DFT (PBEsol) predicts that the silver chromium fluoride Ag₃CrF₇ (Cm, monoclinic) has an avg. NN distance at the Cr site (6 neighbors) of 1.847 Å.

r2SCAN meta-GGA predicts that Sc3CrN4 (P2/c) (remark: not the ground state) has an avg. NN distance at the Cr site (6 neighbors) of 2.167 Å.